* SrCr2O4 [P21/m]: r2SCAN+U net magnetic moment 0.00 μB/atom
* monoclinic TlBiCuCl6 [C2]: r2SCAN+U+rVV10 net magnetic moment 0.00 μB/atom
* rhombohedral Pu2SeF4 [R-3m]: DFT-r2SCAN net magnetic moment 1.43 μB/atom
* tetragonal Ti2Zn3 [I4/mmm]: DFT-r2SCAN net magnetic moment 0.00 μB/atom
* tetragonal Mn12Zn4CN3 [P4/mmm]: DFT-r2SCAN net magnetic moment 0.74 μB/atom
* Fe2PuCl8 [C2/m]: r2SCAN+U+rVV10 net magnetic moment 0.00 μB/atom
* monoclinic C10H8CuN10 [P2_1/c]: r2SCAN+rVV10 net magnetic moment 0.03 μB/atom
* tetragonal CrMnNi14 [P4/mmm]: DFT-r2SCAN net magnetic moment 1.01 μB/atom
* MgFeRhPd [F-43m]: DFT-r2SCAN net magnetic moment 1.04 μB/atom
* orthorhombic V(OH)F [P2_12_12_1]: r2SCAN+U net magnetic moment 0.00 μB/atom
* FeNiB [Ima2]: DFT-r2SCAN net magnetic moment 0.93 μB/atom
* tetragonal LiNiFeF6 [P4_2nm]: r2SCAN+U net magnetic moment 0.33 μB/atom